WSeTe, sheet, two layers, parallel, Te over Se
functional: DFT-HSE06
calculated smallest direct gap: 1.425 eV

InS, sheet, two layers, turned 180°, S over In
functional: HSE06@PBE
calculated smallest direct gap: 2.202 eV

GaSe (gallium monoselenide), free-standing 2D crystal, 2L, θ = 180°, Se atop Ga
functional: PBE+D3(BJ)
calculated smallest direct gap: 1.571 eV

MoTe<sub>2</sub> (molybdenum(IV) telluride), free-standing 2D crystal, bilayer, one layer rotated by 180°, Te at the hollow site
functional: DFT-HSE06
calculated smallest direct gap: 1.606 eV

HfSe<sub>2</sub> (hafnium(IV) selenide), free-standing 2D crystal, bilayer, parallel stacking, Se above subsurface Se
functional: PBE+D3(BJ)
calculated smallest direct gap: 1.416 eV

SnS<sub>2</sub> (stannic sulfide), free-standing 2D crystal, 180°-twisted bilayer, S-on-S stacking
functional: revPBE+D3
calculated smallest direct gap: 1.728 eV

BiSbSe<sub>2</sub>Te, free-standing 2D crystal, parallel-stacked bilayer, Se on top of Se
functional: HSEsol
calculated smallest direct gap: 1.308 eV

GaS, sheet
functional: HSE03
calculated smallest direct gap: 3.490 eV

SnSb<sub>2</sub>Te<sub>4</sub>, free-standing 2D crystal, 180°-twisted bilayer, Te-on-Te stacking
functional: DFT (LDA)
calculated smallest direct gap: 0.630 eV